Calculated properties

According to r2SCAN with HSE06 band edges, the point defect F(S) in As3Ga5S3 [Pmm2, no. 25] (site 1b at 0 0.5 0.8, in the growth that favours it most) has a formation energy with Fermi level in mid gap of 0.67 eV. At the r2SCAN level, the (100) surface of GeHfNi [Pnma, no. 62] (terminated by Hf over Ni) shows a surface energy of 2.52 J/m². According to r2SCAN, the (010) surface of ZnP4O11 [P-1] (ending in O over O, 2 O, P, PO, P and O) has a filled surface states above valence top of 0.89 eV, an empty surface states below conduction bottom of 1.52 eV and a tensile surface stress averaged over directions of 0.5 N/m. At the r2SCAN level, the (100) surface of half-Heusler YPdBi [F-43m] (ending in Pd over YBi, from the bulk band edges) shows an electron affinity of 3.42 eV.